Calculated properties

Al2Ti2C3O [P-3m1], (0001) surface | r2SCAN | E_vac − E_F: 5.1 eV
MoRuScZnBa4O12 [Pmmn] | r2SCAN+U+rVV10 | shear elastic modulus: 83 GPa | E-modulus: 211 GPa